First-principles data

Compound	Symmetry	experiment	Functional	Remark	E_form [eV per atom]
AuBiO2	C2/m	-	GGA-PBEsol	-	-0.7
Zn₂PbRbCsS₄	Cm, No. 8	-	r²SCAN	-	-1.1
BeS	P-3m1	BeS (F-43m): formation enthalpy -1.21 eV/atom (298 K)	HSE06+D3(BJ)	doubtful: it includes the strain energy of another functional's geometry	-1.1
Al5PBi2Sb2	R3m	-	r²SCAN	-	-0.2